Sm2ZnAl in P4/mmm, in the Sm2ZnIn lattice; PET-OMat-S (machine-learned potential); lowest optical-branch frequency at the BZ center (negative for an imaginary mode) 71.30 1/cm